Calculated properties

GeSiS3 [P21/c]; r2SCAN+rVV10; lattice thermal conductivity along the most conductive direction at room temperature (BTE, r2SCAN) 3.44 W/m·K
monoclinic KNaAl2Sb8 [P21/m, No. 11]; r2SCAN+rVV10; lattice thermal conductivity along the most conductive direction at room temperature (BTE, r2SCAN) 1.95 W/m·K
trigonal CdZnO2 [P3m1, No. 156]; DFT-r2SCAN; lattice thermal conductivity along the most conductive direction at room temperature (BTE, r2SCAN) 13.37 W/m·K; average lattice thermal conductivity κ_L at room temperature without isotope scattering (Boltzmann transport equation, r2SCAN) 12.68 W/m·K; four-phonon scattering rate of heat-carrying phonons normalized to their total rate at room temperature (Boltzmann equation, r2SCAN functional) 17.3 %; Λ at κ_cum/κ_L = 0.5 (r2SCAN phonon BTE, 300 K) 29.4 nm; BTE-calculated LTC along the a axis at room temperature using r2SCAN 13.37 W/m·K; lattice thermal conductivity along the b axis at room temperature (BTE, r2SCAN) 13.37 W/m·K
Ru2InGa4Al [Pnnm], temperature: 300; DFT-r2SCAN; lattice thermal conductivity along the most conductive direction at room temperature (BTE, r2SCAN) 2.73 W/m·K; average lattice thermal conductivity κ_L at room temperature without isotope scattering (Boltzmann transport equation, r2SCAN) 2.51 W/m·K; four-phonon scattering rate of heat-carrying phonons normalized to their total rate at room temperature (Boltzmann equation, r2SCAN functional) 12.2 %; Λ at κ_cum/κ_L = 0.5 (r2SCAN phonon BTE, 300 K) 13.4 nm; BTE-calculated LTC along the a axis at room temperature using r2SCAN 2.73 W/m·K; lattice thermal conductivity along the b axis at room temperature (BTE, r2SCAN) 2.39 W/m·K
monoclinic Zn2GeSiN4 [P21, No. 4]; DFT-r2SCAN; lattice thermal conductivity along the most conductive direction at room temperature (BTE, r2SCAN) 53.07 W/m·K
BeAl2SiN4 [I-42m], temperature: 300, grain: 20; DFT-r2SCAN; lattice thermal conductivity along the most conductive direction at room temperature (BTE, r2SCAN) 118.49 W/m·K; average lattice thermal conductivity κ_L at room temperature without isotope scattering (Boltzmann transport equation, r2SCAN) 108.63 W/m·K; four-phonon scattering rate of heat-carrying phonons normalized to their total rate at room temperature (Boltzmann equation, r2SCAN functional) 2.4 %; Λ at κ_cum/κ_L = 0.5 (r2SCAN phonon BTE, 300 K) 127.3 nm; BTE-calculated LTC along the a axis at room temperature using r2SCAN 102.01 W/m·K; lattice thermal conductivity along the b axis at room temperature (BTE, r2SCAN) 102.01 W/m·K
monoclinic Tl2AgGa3Al4S12 [P21, No. 4], temperature: 300; DFT-r2SCAN; lattice thermal conductivity along the most conductive direction at room temperature (BTE, r2SCAN) 0.57 W/m·K; average lattice thermal conductivity κ_L at room temperature without isotope scattering (Boltzmann transport equation, r2SCAN) 0.44 W/m·K; four-phonon scattering rate of heat-carrying phonons normalized to their total rate at room temperature (Boltzmann equation, r2SCAN functional) 18.8 %; Λ at κ_cum/κ_L = 0.5 (r2SCAN phonon BTE, 300 K) 1.5 nm; BTE-calculated LTC along the a axis at room temperature using r2SCAN 0.39 W/m·K; lattice thermal conductivity along the b axis at room temperature (BTE, r2SCAN) 0.57 W/m·K
Rb2CuAl3Te6 [C2/c], temperature: 300; DFT-r2SCAN; lattice thermal conductivity along the most conductive direction at room temperature (BTE, r2SCAN) 0.58 W/m·K; average lattice thermal conductivity κ_L at room temperature without isotope scattering (Boltzmann transport equation, r2SCAN) 0.46 W/m·K; four-phonon scattering rate of heat-carrying phonons normalized to their total rate at room temperature (Boltzmann equation, r2SCAN functional) 25.6 %; Λ at κ_cum/κ_L = 0.5 (r2SCAN phonon BTE, 300 K) 4.3 nm; BTE-calculated LTC along the a axis at room temperature using r2SCAN 0.58 W/m·K; lattice thermal conductivity along the b axis at room temperature (BTE, r2SCAN) 0.50 W/m·K
triclinic HgHf2Zr3Ta2O16 [P1, No. 1], temperature: 300; DFT-r2SCAN; lattice thermal conductivity along the most conductive direction at room temperature (BTE, r2SCAN) 4.77 W/m·K; average lattice thermal conductivity κ_L at room temperature without isotope scattering (Boltzmann transport equation, r2SCAN) 4.27 W/m·K; four-phonon scattering rate of heat-carrying phonons normalized to their total rate at room temperature (Boltzmann equation, r2SCAN functional) 3.6 %; Λ at κ_cum/κ_L = 0.5 (r2SCAN phonon BTE, 300 K) 43.7 nm; BTE-calculated LTC along the a axis at room temperature using r2SCAN 3.73 W/m·K; lattice thermal conductivity along the b axis at room temperature (BTE, r2SCAN) 4.35 W/m·K
monoclinic Pt6SbS11 [P2/m, No. 10], temperature: 300; DFT-r2SCAN; lattice thermal conductivity along the most conductive direction at room temperature (BTE, r2SCAN) 64.58 W/m·K; average lattice thermal conductivity κ_L at room temperature without isotope scattering (Boltzmann transport equation, r2SCAN) 31.07 W/m·K; four-phonon scattering rate of heat-carrying phonons normalized to their total rate at room temperature (Boltzmann equation, r2SCAN functional) 6.0 %; Λ at κ_cum/κ_L = 0.5 (r2SCAN phonon BTE, 300 K) 134.9 nm; BTE-calculated LTC along the a axis at room temperature using r2SCAN 24.16 W/m·K; lattice thermal conductivity along the b axis at room temperature (BTE, r2SCAN) 64.58 W/m·K
triclinic LiMoO2 [P-1, No. 2]; DFT-r2SCAN; lattice thermal conductivity along the most conductive direction at room temperature (BTE, r2SCAN) 11.99 W/m·K
orthorhombic ZrSn2O6 [Pnnm, No. 58], temperature: 300; DFT-r2SCAN; lattice thermal conductivity along the most conductive direction at room temperature (BTE, r2SCAN) 37.55 W/m·K; average lattice thermal conductivity κ_L at room temperature without isotope scattering (Boltzmann transport equation, r2SCAN) 27.69 W/m·K; four-phonon scattering rate of heat-carrying phonons normalized to their total rate at room temperature (Boltzmann equation, r2SCAN functional) 3.6 %; Λ at κ_cum/κ_L = 0.5 (r2SCAN phonon BTE, 300 K) 69.7 nm; BTE-calculated LTC along the a axis at room temperature using r2SCAN 19.55 W/m·K; lattice thermal conductivity along the b axis at room temperature (BTE, r2SCAN) 23.48 W/m·K
delafossite AuAlO2 [R-3m, No. 166], temperature: 300; DFT-r2SCAN; lattice thermal conductivity along the most conductive direction at room temperature (BTE, r2SCAN) 40.30 W/m·K; average lattice thermal conductivity κ_L at room temperature without isotope scattering (Boltzmann transport equation, r2SCAN) 38.42 W/m·K; four-phonon scattering rate of heat-carrying phonons normalized to their total rate at room temperature (Boltzmann equation, r2SCAN functional) 12.5 %; Λ at κ_cum/κ_L = 0.5 (r2SCAN phonon BTE, 300 K) 47.3 nm; BTE-calculated LTC along the a axis at room temperature using r2SCAN 40.30 W/m·K; lattice thermal conductivity along the b axis at room temperature (BTE, r2SCAN) 40.30 W/m·K
ZnBe4Se5 [I-4m2], temperature: 300, grain: 20; DFT-r2SCAN; lattice thermal conductivity along the most conductive direction at room temperature (BTE, r2SCAN) 34.48 W/m·K; average lattice thermal conductivity κ_L at room temperature without isotope scattering (Boltzmann transport equation, r2SCAN) 33.96 W/m·K; four-phonon scattering rate of heat-carrying phonons normalized to their total rate at room temperature (Boltzmann equation, r2SCAN functional) 6.9 %; Λ at κ_cum/κ_L = 0.5 (r2SCAN phonon BTE, 300 K) 99.6 nm; BTE-calculated LTC along the a axis at room temperature using r2SCAN 34.48 W/m·K; lattice thermal conductivity along the b axis at room temperature (BTE, r2SCAN) 34.48 W/m·K
tetragonal RhTaO4 [I41md, No. 109], temperature: 300; DFT-r2SCAN; lattice thermal conductivity along the most conductive direction at room temperature (BTE, r2SCAN) 14.92 W/m·K; average lattice thermal conductivity κ_L at room temperature without isotope scattering (Boltzmann transport equation, r2SCAN) 14.77 W/m·K; four-phonon scattering rate of heat-carrying phonons normalized to their total rate at room temperature (Boltzmann equation, r2SCAN functional) 4.7 %; Λ at κ_cum/κ_L = 0.5 (r2SCAN phonon BTE, 300 K) 85.2 nm; BTE-calculated LTC along the a axis at room temperature using r2SCAN 14.68 W/m·K; lattice thermal conductivity along the b axis at room temperature (BTE, r2SCAN) 14.68 W/m·K
Mo3Te2Se4 [C2/c], temperature: 300; r2SCAN+rVV10; lattice thermal conductivity along the most conductive direction at room temperature (BTE, r2SCAN) 30.70 W/m·K; average lattice thermal conductivity κ_L at room temperature without isotope scattering (Boltzmann transport equation, r2SCAN) 22.04 W/m·K; four-phonon scattering rate of heat-carrying phonons normalized to their total rate at room temperature (Boltzmann equation, r2SCAN functional) 1.9 %; Λ at κ_cum/κ_L = 0.5 (r2SCAN phonon BTE, 300 K) 163.0 nm; BTE-calculated LTC along the a axis at room temperature using r2SCAN 30.70 W/m·K; lattice thermal conductivity along the b axis at room temperature (BTE, r2SCAN) 30.48 W/m·K
monoclinic K2LiVO4 [C2/m, No. 12]; DFT-r2SCAN; lattice thermal conductivity along the most conductive direction at room temperature (BTE, r2SCAN) 1.32 W/m·K
rhombohedral BiInO3 [R3c, No. 161], temperature: 300; DFT-r2SCAN; lattice thermal conductivity along the most conductive direction at room temperature (BTE, r2SCAN) 4.09 W/m·K; average lattice thermal conductivity κ_L at room temperature without isotope scattering (Boltzmann transport equation, r2SCAN) 3.97 W/m·K; four-phonon scattering rate of heat-carrying phonons normalized to their total rate at room temperature (Boltzmann equation, r2SCAN functional) 11.4 %; Λ at κ_cum/κ_L = 0.5 (r2SCAN phonon BTE, 300 K) 37.6 nm; BTE-calculated LTC along the a axis at room temperature using r2SCAN 3.91 W/m·K; lattice thermal conductivity along the b axis at room temperature (BTE, r2SCAN) 3.91 W/m·K
monoclinic GeSi8As7 [P2/m, No. 10], temperature: 300; DFT-r2SCAN; lattice thermal conductivity along the most conductive direction at room temperature (BTE, r2SCAN) 49.12 W/m·K; average lattice thermal conductivity κ_L at room temperature without isotope scattering (Boltzmann transport equation, r2SCAN) 24.09 W/m·K; four-phonon scattering rate of heat-carrying phonons normalized to their total rate at room temperature (Boltzmann equation, r2SCAN functional) 6.2 %; Λ at κ_cum/κ_L = 0.5 (r2SCAN phonon BTE, 300 K) 218.3 nm; BTE-calculated LTC along the a axis at room temperature using r2SCAN 18.26 W/m·K; lattice thermal conductivity along the b axis at room temperature (BTE, r2SCAN) 49.12 W/m·K
tetragonal BC2As [I-42d, No. 122], temperature: 300, grain: 20; DFT-r2SCAN; lattice thermal conductivity along the most conductive direction at room temperature (BTE, r2SCAN) 185.83 W/m·K; average lattice thermal conductivity κ_L at room temperature without isotope scattering (Boltzmann transport equation, r2SCAN) 187.26 W/m·K; four-phonon scattering rate of heat-carrying phonons normalized to their total rate at room temperature (Boltzmann equation, r2SCAN functional) 1.0 %; Λ at κ_cum/κ_L = 0.5 (r2SCAN phonon BTE, 300 K) 559.4 nm; BTE-calculated LTC along the a axis at room temperature using r2SCAN 185.83 W/m·K; lattice thermal conductivity along the b axis at room temperature (BTE, r2SCAN) 185.83 W/m·K
Sc2O3 [R-3c], temperature: 300; DFT-r2SCAN; lattice thermal conductivity along the most conductive direction at room temperature (BTE, r2SCAN) 15.83 W/m·K; average lattice thermal conductivity κ_L at room temperature without isotope scattering (Boltzmann transport equation, r2SCAN) 15.80 W/m·K; four-phonon scattering rate of heat-carrying phonons normalized to their total rate at room temperature (Boltzmann equation, r2SCAN functional) 3.5 %; Λ at κ_cum/κ_L = 0.5 (r2SCAN phonon BTE, 300 K) 51.6 nm; BTE-calculated LTC along the a axis at room temperature using r2SCAN 15.83 W/m·K; lattice thermal conductivity along the b axis at room temperature (BTE, r2SCAN) 15.83 W/m·K; vs measured: Sc2O3 (Ia-3): thermal conductivity = 16.5 W/(m K) (single crystal)
rutile SnO2 [P42/mnm], temperature: 300; DFT-r2SCAN; lattice thermal conductivity along the most conductive direction at room temperature (BTE, r2SCAN) 59.84 W/m·K; average lattice thermal conductivity κ_L at room temperature without isotope scattering (Boltzmann transport equation, r2SCAN) 48.75 W/m·K; four-phonon scattering rate of heat-carrying phonons normalized to their total rate at room temperature (Boltzmann equation, r2SCAN functional) 3.8 %; Λ at κ_cum/κ_L = 0.5 (r2SCAN phonon BTE, 300 K) 80.5 nm; BTE-calculated LTC along the a axis at room temperature using r2SCAN 39.26 W/m·K; lattice thermal conductivity along the b axis at room temperature (BTE, r2SCAN) 39.26 W/m·K; vs measured: thermal conductivity = 55 W/(m K) (rutile, in the basal plane)
monoclinic PtGeO4 [P2/m, No. 10], temperature: 300; DFT-r2SCAN; lattice thermal conductivity along the most conductive direction at room temperature (BTE, r2SCAN) 45.70 W/m·K; average lattice thermal conductivity κ_L at room temperature without isotope scattering (Boltzmann transport equation, r2SCAN) 32.38 W/m·K; four-phonon scattering rate of heat-carrying phonons normalized to their total rate at room temperature (Boltzmann equation, r2SCAN functional) 14.9 %; Λ at κ_cum/κ_L = 0.5 (r2SCAN phonon BTE, 300 K) 67.2 nm; BTE-calculated LTC along the a axis at room temperature using r2SCAN 23.68 W/m·K; lattice thermal conductivity along the b axis at room temperature (BTE, r2SCAN) 45.70 W/m·K
tetragonal BeGaBO4 [I-4, No. 82]; DFT-r2SCAN; lattice thermal conductivity along the most conductive direction at room temperature (BTE, r2SCAN) 47.42 W/m·K; lattice heat conductivity over linear thermal expansivity (λ_lat/α) at room temperature with the r2SCAN functional 14.13 MW/m